Computed values

Calculations on monoclinic AlSrSiN3 in P21 with r²SCAN+U, at the excited state's structure yield a Ce³⁺ 5d-to-CB energy separation ΔE of 1.69 eV.
With r2SCAN, we obtain for orthorhombic ZnLa3Si3 in Imm2 a magnetic moment of 0.00 μB/atom.
Calculations on rhombohedral InScSe2 in R-3m with HSEsol yield a magnetic moment of 0.00 μB/atom.
Calculations on a (10-11) slab of trigonal Al2TaHf3C2 in P3m1 with r²SCAN+rVV10 yield a γ_surf of 2.50 J m-2.